Calculated properties

| formula | space group | system | theory | theoretical Eg [eV] |
|---|---|---|---|---|
| YAlF6 | Fm-3m, cubic | (001) plane strained biaxially by -3% | mBEEF | 8.05 |